Task: estimate the HSE06+D3(BJ)//r2SCAN+rVV10 result for Co_6 on a bare (110)-oriented rutile TiO2 substrate (before reaction with the surface) (remark: the same calculation in r2SCAN+rVV10 missed its lab check; another search's cluster is lower in this method; the program warned about an electronic state; depends on the slab's thickness).
Answer: relative energy of the upright or heaped isomer with respect to the flat-lying isomer 0.60 eV

Q: What does r²SCAN give for an In atom (bonded to 5 O; to 6 O without the defect; 2.52 Å from the defect) at an O vacancy holding two H (charge 0; as two H on metals; the missing O was bonded to 1 In, 1 Ga and 2 Zn; nearest metals Ga at 1.6 Å, Zn at 1.9 Å, In at 2.5 Å, Zn at 2.7 Å and Zn at 3.4 Å) in amorphous InGaZnO_x (In/Ga/Zn molar ratio 4/2/3) (remark: such values missed their lab check, which had only other elements; a learned potential made the glass; the sign means little, as η is near 1)?
A: The ¹¹⁵In NQCC (C_Q) is 256 MHz and the asymmetry parameter η of the electric field gradient tensor is 0.99.

Task: estimate the r²SCAN result for C at the Al position complexed with Mg at the Al position (C_Al–Mg_Al) in alpha-alumina (charge -1, C1 symmetry, local vibrational mode: the highest of 2, mainly a stretch of O-C) (remark: its lab check passed, but had no case like this).
Answer: harmonic isotopic shift Δν relative to ¹²C on ¹³C labeling of the defect's C atom -30.8 cm^-1 and change in harmonic vibrational frequency on ¹⁸O labelling of one ¹⁶O lying 1.37 Å from the C of the defect -11.8 cm^-1

Task: estimate the HSE06 result for Ba at the Zr position (Ba_Zr) in monoclinic zirconia (total magnetic moment 1 μB for q = -1 and 0 μB for q = -2) (remark: one charge is never the lowest (negative U); such energies were too low in their lab check).
Answer: vertical emission energy for radiative electron capture at charge state -1 2.19 eV and vertical optical ionization energy, electron to the conduction band, initial charge state -2 5.04 eV

Task: estimate the harmonic transition-state theory on optB88-vdW//rev-vdW-DF2 result for the reaction CH3OH* → CH2OH* + H* on Mo(110) precovered with 5.3 Cl per nm² (1.12 nm² cell) (remark: the same calculation in rev-vdW-DF2 missed its lab check on clean surfaces' barriers; the layer rearranges into a higher form than its reference, and a lower one may exist; the barrier may be too high, as the path starts above the reactants' lowest state).
Answer: base-10 logarithm of the per-site reverse rate constant in s⁻¹ at 300 °C and unit coverages 4.7

Q: What does r2SCAN+rVV10 give for one He atom in Hf2Si2O5N2 with an amorphous structure (at one cell's bottleneck, in a ring of 1 Hf, 5 Si, 4 N and 2 O atoms, centred 1.98 Å from the nearest atom of the undisturbed glass, closest contact He to O 2.17 Å, at the transition state) (remark: a learned potential made the glass)?
A: The QTAIM charge of He is -0.03 e, the largest atomic displacement u_max (glass atoms only) is 0.19 angstrom and the glass strain energy is 0.09 eV.

Task: estimate the r2SCAN with HSE06 band edges result for Rh at the Pb position (Rh_Pb) in ordered PbZr0.5Ti0.5O3 (R3m, rhombohedral) (Wyckoff site 3a, coordination number 9 with O ligands, mean distance 2.77 Å, optimal growth conditions for this dopant, elemental-referenced chemical potentials 0 eV (Rh) and -0.93 eV (Pb)) (remark: not checked against measurements).
Answer: defect formation energy at mid-gap 1.59 eV

Q: What does r²SCAN give for Ni2Si (Pnma) (Co2Si-type structure, axes b < a < c, in tension along [001], other stresses relaxed)?
A: The transverse strain perpendicular to the loading direction and to [100] at 15% tensile strain is -5.1 %, the transverse strain perpendicular to the loading direction and to [100] at 17.5% tensile strain is -6.2 %, the transverse strain perpendicular to the loading direction and to [100] at 18.3% tensile strain is -6.5 %, the transverse strain perpendicular to the loading direction and to [100] at 18.8% tensile strain is -7.1 % and the transverse strain perpendicular to the loading direction and to [100] at 19.1% tensile strain is -7.5 %.

Task: estimate the r²SCAN result for (111) cleavage with Ru replacing Cu atoms at the fracture plane in Cu (copper) (Fm-3m, cubic) (Ru areal density 9.04 nm⁻², i.e. 1 per 2 in-plane primitive cells, uncharged cell, interlayer spacing 2.06 Å at the cut).
Answer: unrelaxed separation energy at an opening displacement of 0.25 Å 0.317 J m⁻², unrelaxed separation energy at an opening displacement of 0.45 Å 0.791 J m⁻², unrelaxed separation energy at an opening displacement of 0.65 Å 1.287 J m⁻², unrelaxed separation energy at an opening displacement of 0.9 Å 1.836 J m⁻², unrelaxed separation energy at an opening displacement of 1.4 Å 2.611 J m⁻² and unrelaxed separation energy at an opening displacement of 2.2 Å 3.194 J m⁻²

Q: What does r2SCAN on HSE06 geometries give for Y at the Al position complexed with Zr at the Al position (Y_Al–Zr_Al) in AlN (aluminum nitride) (charge 0, spin 1/2, about Cs symmetry, nucleus: Al with 4 N at 1.82 to 1.91 Å, 3.29 Å from the atom with the most spin, mean of 2 alike) (remark: the isotropic part lacks core polarization)?
A: The isotropic component of the aluminum-27 hyperfine interaction is 5.07 MHz and the axial part b of the aluminum-27 hyperfine interaction (A∥ = A_iso + 2b) is 0.98 MHz.

Task: estimate the r2SCAN+rVV10 on rescaled r2SCAN geometries result for the V_Si–O complex in Ti3SiC2 (titanium silicon carbide) (P63/mmc, hexagonal) (O coordinated by 3 Ti, vacancy formation energy included, O from H2O releasing H2, removed Si referenced to elemental Si) (remark: not checked against measurements).
Answer: solution energy E_sol excluding zero-point energy 0.49 eV and heat of solution with the ZPE correction calculated in r2SCAN 0.26 eV

Task: estimate the r2SCAN+rVV10 result for α-In2Se3-like monolayer Al2Te3 (polar starting point (bottom metal in tetrahedra, top metal in octahedra), relaxed) (remark: not checked against measurements).
Answer: thickness measured from the bottom atomic plane to the top atomic plane 6.85 angstrom, zX,mid − (zM1 + zM2)/2 0.422 angstrom, vertical electric polarisation P_2D (upwards taken as positive) -12.67 pC/m and V(top vacuum) − V(bottom vacuum) -1.431 V